Simulation summary

According to r²SCAN+rVV10, Ba3ScTe5 (P63/mcm) has an average QTAIM atomic volume of Ba of 27.7 Å³, an average QTAIM atomic volume of Sc of 11.8 Å³ and an average QTAIM atomic volume of Te of 42.6 Å³.
According to r²SCAN+rVV10, Cs3NaIn2Br6 (C2/m) has an average QTAIM atomic volume of Cs of 39.7 Å³, an average QTAIM atomic volume of Na of 10.6 Å³, an average QTAIM atomic volume of In of 32.9 Å³ and an average QTAIM atomic volume of Br of 44.2 Å³.